First-principles data

CuCrO4 [Cmcm] was studied in r2SCAN+U+rVV10, where its theoretical energy gap equals 1.55 eV.

Within hybrid DFT (HSE06), YLiS2 [R-3m, No. 166] is found to have a theoretical smallest valence-to-conduction band separation at the same k-point of 3.98 eV.